Calculated properties

formula; case; functional; remark; result
Si(nPr)(OMe)3 adsorbed on α-cristobalite SiO2(101) with 2.4 OSiMe3 and 2.4 OH per nm²; coverage 0.61 per nm², intact; RPBE-D3//r2SCAN+rVV10; "not checked against measurements; distant slab atoms move, so it may depend on the cell's size; one of several forms of this termination"; electronic adsorption energy ΔE_ads, exothermic negative -0.64 eV
W(NtBu)2(NMe2)2 adsorbed on fluorinated α-Al2O3(0001), with 15.3 bridging F per nm²; molecular adsorption, coverage 0.73 nm⁻²; HSE06-D3//r2SCAN+rVV10; not checked against measurements; electronic adsorption energy ΔE_ads, exothermic negative -0.91 eV
adsorbed COS on amorphous HfO₂ at an OH coverage of 6.7 groups per nm²; molecular adsorption, coverage 0.84 nm⁻²; HSE06-D3//r2SCAN+rVV10; "not checked against measurements; one small patch, and a learned potential made the glass"; electronic adsorption energy ΔE_ads, exothermic negative -0.61 eV
BF3 adsorbed on hydroxylated wurtzite ZnO(10-10), with 3.0 terminal OH, 3.0 bridging OH and 3.0 H2O per nm²; coverage 0.75 per nm², intact; RPBE-D3//r2SCAN+rVV10; not checked against measurements; electronic adsorption energy ΔE_ads, exothermic negative -1.19 eV
RuCl₄/Ru(0001) adsorption system; -; rev-vdW-DF2; this method missed its lab check; "adsorbate binding energy (negative = attractive) -6.16 eV; formation energy relative to Ru(s), HCl(g) and H₂(g) -4.24 eV"
MoO₂Cl adsorbed on O-precovered Mo(110) with 8.0 O atoms per nm²; cell cross-section 1.12 nm^2; rev-vdW-DF2; "this method missed its lab check on clean surfaces; the layer rearranges into a higher form than its reference, and a lower one may exist"; adsorbate binding energy (negative = attractive) -4.23 eV
SiH(NMe2)3 adsorbed on Si(111), with one CH3 on each top Si atom; molecular adsorption, coverage 0.87 nm⁻²; RPBE-D3//r2SCAN+rVV10; not checked against measurements; electronic adsorption energy ΔE_ads, exothermic negative -0.46 eV
acetic acid adsorbed on amorphous Si3N4 with 4.3 NH2 and 4.3 NH per nm²; molecular adsorption, coverage 0.86 nm⁻²; rev-vdW-DF2//r2SCAN+rVV10; "not checked against measurements; one small patch, and a learned potential made the glass; the surface is metastable, as it has a lower form"; electronic adsorption energy ΔE_ads, exothermic negative -0.94 eV